formula, space group, functional, remark, energy of mixing from YAg and YZn in the Pm-3m structure [meV/atom]
Y3ZnAg2, P-3m1, SCAN, doubtful: it includes the strain energy of another functional's geometry, -4.457